| Crystal | Symmetry | System | Method | Remark | Result | experiment |
|---|---|---|---|---|---|---|
| Ca3Cu2O4Cl2 | I4/mmm | - | DFT-LDA | - | density of states within about 0.4 eV of the Fermi level 0.142 states/eV per atom | - |
| Pt3In2 | P63/mmc | - | revPBE | doubtful | density of states within about 0.4 eV of the Fermi level 0.206 states/eV per atom | - |
| IrCoNi6Si8 | No. 6 | - | LAK | - | density of states within about 0.4 eV of the Fermi level 0.265 states/eV per atom | - |
| Mn2AsCl | No. 99 | +3% [110]/[001] shear strain | rev-vdW-DF2 | - | density of states within about 0.4 eV of the Fermi level 0.371 states/eV per atom; largest spin moment on one atom 3.452 μB; energy relative to the unstrained cell 0.804 meV/atom; shear stress 0.422 GPa | - |
| HfNbGe2O8 | No. 115 | at 4.5 GPa | optB88-vdW | - | density of states within about 0.4 eV of the Fermi level 0.175 states/eV per atom | - |
| Mn3Pt | No. 115 | -2.25% biaxial strain in (001), no Poisson relaxation | GGA-PBEsol | - | density of states within about 0.4 eV of the Fermi level 1.103 states/eV per atom; largest spin moment on one atom 2.268 μB; mean in-plane stress, positive in tension -8.478 GPa | unstrained Mn3Pt (cubic, Pm-3m): ordered moment 3 μB (for Mn, 77 K) |
| Pd2Na | No. 194 | - | GGA-PBEsol | - | density of states within about 0.4 eV of the Fermi level 0.638 states/eV per atom | - |
| TaTi2VO8 | No. 47 | keeping the TaTi2NbO8 lattice | BLYP | - | density of states within about 0.4 eV of the Fermi level 0.402 states/eV per atom; spin polarisation near the Fermi level 66.49 %; largest spin moment on one atom 1.519 μB | - |
| Cd2Nb | No. 70 | keeping the Mg2Nb lattice | GGA-PBE | - | density of states within about 0.4 eV of the Fermi level 0.702 states/eV per atom | - |
| CoAgNi | P3m1 | -1.5% uniaxial strain along [0001] | GGA-PBEsol | doubtful | density of states within about 0.4 eV of the Fermi level 1.082 states/eV per atom; largest spin moment on one atom 1.813 μB; energy relative to the unstrained cell 2.317 meV/atom; uniaxial stress, positive in tension -3.678 GPa | - |
| Ti3C2Ge | P63/mmc | -0.75% biaxial strain in the (0001) plane | GGA-PBE | - | density of states within about 0.4 eV of the Fermi level 0.304 states/eV per atom | - |
| ZrCo6Ge3Si3 | No. 187 | +2% biaxial strain parallel to (0001) | r²SCAN | doubtful: the average over energy may be far from the value at the Fermi level itself, and can even change the other way | density of states within about 0.4 eV of the Fermi level 0.549 states/eV per atom | - |
| Co4Ag3Al7 | No. 156 | - | GGA-PBEsol | - | density of states within about 0.4 eV of the Fermi level 0.655 states/eV per atom; spin polarisation near the Fermi level -33.79 %; largest spin moment on one atom 1.154 μB | - |
| Au3In5Sn3Sb | No. 38 | +1.5% biaxial strain parallel to (001) | GGA-PBEsol | - | density of states within about 0.4 eV of the Fermi level 0.435 states/eV per atom; energy relative to the unstrained cell 2.316 meV/atom; mean in-plane stress, positive in tension 0.986 GPa | - |
| NbCrMo4N6 | No. 156 | - | GGA-PBE | - | density of states within about 0.4 eV of the Fermi level 0.530 states/eV per atom; spin polarisation near the Fermi level 11.03 %; largest spin moment on one atom 1.303 μB | - |
| La2Ag3Au3Al4 | No. 38 | - | r2SCAN+D3(BJ) | - | density of states within about 0.4 eV of the Fermi level 0.406 states/eV per atom | - |
| CuGe2Zn3O6 | No. 99 | at 1.5 GPa | MS2 | doubtful | density of states within about 0.4 eV of the Fermi level 0.145 states/eV per atom | - |
| Si8C7Ge | No. 6 | +1% biaxial strain parallel to (001) | r²SCAN | - | density of states within about 0.4 eV of the Fermi level 0.072 states/eV per atom | - |
| Al6N5As | No. 156 | - | GGA-PBEsol | - | density of states within about 0.4 eV of the Fermi level 0.103 states/eV per atom | - |
| ordered Ta0.5Nb0.5C | No. 174 | [0001] axis strained uniaxially by +2.25% | LDA (VWN) | - | density of states within about 0.4 eV of the Fermi level 0.553 states/eV per atom | - |
| ScB12 | No. 225 | -2.25% biaxial strain in (110), no Poisson relaxation | DFT-LDA | - | density of states within about 0.4 eV of the Fermi level 0.077 states/eV per atom | - |
| Sn2Si4C5Ge | No. 156 | - | GGA-PBE | - | density of states within about 0.4 eV of the Fermi level 0.153 states/eV per atom | - |
| In3Al3N4P2 | No. 156 | at 9 GPa | DFT-LDA | - | density of states within about 0.4 eV of the Fermi level 0.098 states/eV per atom | - |
| Ni4AlAs3 | No. 164 | P-3m1 configuration, 12% heteroatomic pairs | GGA-PBEsol | - | density of states within about 0.4 eV of the Fermi level 0.523 states/eV per atom; energy relative to the P-6m2 order 16.60 meV/atom | - |